| Crystal | Symmetry | Theory | Result |
|---|---|---|---|
| C18H20N8O2Pt | #2 | r²SCAN+rVV10 | hole mass (along a) 1.6 m_e |
| KTlSeO3 | P-3m1 | r²SCAN | electron density of states mass 1.7 m_e; effective density of conduction states at 300 K 5.6e+19 per cm³; distance to the next conduction band 0.64 eV; hole mass 1.5 m_e; hole density of states mass 6.3 m_e; effective density of valence states at 300 K 4e+20 per cm³ |